Simulation summary

Within r²SCAN on HSE06 geometries, the Sn_Hf–O_i complex in monoclinic HfO2 [P21/c, #14] (charge +1, spin 1/2, about C1 symmetry, nucleus: Sn with 7 O at 2.03 to 2.40 Å, part of the defect, 2.84 Å from the atom with the most spin) is found to have a net spin within the atom's Voronoi cell of 0.003 electrons.
Within PBEsol on HSE06 geometries, Au_Zr in monoclinic ZrO2 (charge -2, spin 1/2, about C1 symmetry, nucleus: Zr with 7 O at 2.07 to 2.30 Å, 3.05 Å from the atom with the most spin) is found to have a net spin within the atom's Voronoi cell of 0.002 electrons.